DFT results

| crystal | symmetry | functional | remark | heat of formation [eV/atom] |
|---|---|---|---|---|
| half-Heusler CoMnTe | - | DFT-PBEsol | - | -0.06 |
| ordered Lu2Te0.5S2.5 | Pm | DFT-PBEsol | - | -1.87 |
| As4GeMg2Sn | I-4 | DFT (LDA) | doubtful: it includes the strain energy of another functional's geometry | -0.26 |
| NiTi4Zn | P4/mmm | DFT-PBEsol | - | -0.25 |